Simulation summary

crystal & system & theory & remark & result \\
\hline
V_O–2H complex near the a-SiO₂/β-Ga₂O₃(-201) interface & 1.0 Å into β-Ga₂O₃ from interface 1 & r²SCAN & one site in one model; one charge is only metastable; includes a wider rearrangement of the stack; its depth differs with its charge; the same calculation in HSE06 missed its lab check & ε(+2/+1) above the β-Ga₂O₃ valence band maximum 3.03 eV \\
an O vacancy near the interface of amorphous Al2O3 on β-Ga2O3(-201) & 5.0 Å into the amorphous Al2O3 from interface 1 & r²SCAN & one site in one model; one charge is only metastable; the same calculation in HSE06 missed its lab check & ε(+1/0) above the β-Ga₂O₃ valence band maximum 3.29 eV \\